Calculated properties

Formula	Symmetry	Case	Functional	Remark	Result
Rb2PdO2 (rubidium palladium oxide)	Cmc2_1	(010) face, slab thickness = 22.3 Å	r2SCAN+D3(BJ)	-	calculated E_g 0.6 eV
Cd2InVAs4 (cadmium indium vanadium arsenide)	I-4	-	LDA	-	density of states N(E) averaged over approximately E_F ± 0.4 eV 0.295 states/eV per atom
Y-Rh-Zn compound Y6RhZn5	C2/m	gallium incorporated on the zinc sublattice (next to 8 Y and 6 Zn), substitution level 1/15	HSE06	-	density of states N(E) averaged over approximately E_F ± 0.4 eV 0.511 states/eV per atom
Ca2CdO3	Immm	-	r2SCAN+D3(BJ)	-	electron band mass 0.36 m_0
GdLuO3	Pnma	(001) surface, 11.2 Å film	r2SCAN	-	net spin moment 1.4 μB per atom
ordered Na0.5Li0.5BeAs	P-3m1	-	r2SCAN	-	electron band mass 0.41 m_0
Ni2PdAu3Zn6	I4mm	-	r2SCAN	-	mean atomic volume 14 Å³ per atom
ordered SrMg0.5Zn0.5	R3m	-	HSE06	-	density of states N(E) averaged over approximately E_F ± 0.4 eV 0.791 states/eV per atom
CaZnP (calcium zinc phosphide)	C2/m	(001) face, slab thickness = 18.8 Å	HSE06	-	average nearest-neighbor distance ⟨d_NN⟩ 2.620 Å; slab thickness d between the centres of the outermost atoms 16.41 Å; minimum interatomic distance 2.482 Å
Ce2N2Se	P-3m1	(11-20) face, slab thickness = 5.8 Å	HSE06	-	electron affinity 2.6 eV
L12 Fe3Pt	Pm-3m	Na substituting for Fe, 1 in 24	HISS	doubtful: the cells may differ in a second way, such as a distortion that only some of them made, so their differences needn't come from the stated change	density of states N(E) averaged over approximately E_F ± 0.4 eV 0.304 states/eV per atom; spin polarization P close to the Fermi level -45.27 %; M_tot per cell 74.83 μB; maximum atom-resolved spin moment 3.441 μB
CaLaSi2	Cmcm	(001) surface, 13.1 Å film	r2SCAN	-	workfunction 3.7 eV